DFT results

When a free-standing (101) slab of polar orthorhombic (Pca21) HfO2 with 8 cation layers (clean slab at -1.5% equibiaxial strain, polar axis along [001]) is calculated with LDA on r2SCAN+rVV10 geometries (remark: not checked against measurements), the energy of the corresponding bulk at the same strain with respect to unstrained monoclinic (P21/c) bulk is 49.6 meV per cation.